{"formula": "Cs2LiAgCl4", "sg": "P4mm", "xc": "PBE", "electron effective mass m* [m_0]": 0.41}